{"formula": "SnSi2Ge3", "sg": "#156", "case": "biaxial ε∥ = -1%, (0001) plane", "xc": "GGA-PBEsol", "calculated band gap [eV]": 0.0}
{"formula": "Pb2In2O5", "sg": "P4/mmm", "xc": "HSE06", "calculated band gap [eV]": 1.9}